RbMg4Sb3 (space group P4/mmm) by GGA-PBEsol => directionally averaged hole effective mass (harmonic mean) 0.522 m_0, shear modulus (VRH average) 12.45 GPa, E_VRH 31.65 GPa, C11 61.29 GPa, C12 9.68 GPa
CdB2SiO6 (space group R-3) by SevenNet-0 (machine-learned potential) => C44 37.33 GPa, ν_H 0.292, polycrystalline longitudinal sound velocity 7.157 km s⁻¹, transverse acoustic velocity v_T in polycrystalline form 3.877 km s⁻¹, Debye temperature Θ_D from the average sound velocity 608.6 K
Cd4SeO3 (space group P-43m) by vdW-DF-cx => bulk modulus B_0 98 GPa
AgIrSc2 (space group Fm-3m) by GGA-PBEsol (remark: without LO-TO splitting) => ω_max(Γ) 256 1/cm
CsRbSn2O3 (space group C2) by r2SCAN meta-GGA (remark: without LO-TO splitting) => ω_max(Γ) 670 1/cm
Au2Rb2Se3S (space group Amm2) by GGA-PBEsol => bulk modulus B_0 23 GPa
HfGe (space group Fm-3m) by rMS-RPBEl => heat of formation -0.61 eV atom⁻¹
SnNi6Sb (space group P-6m2) by GGA-PBEsol => heat of formation -0.20 eV atom⁻¹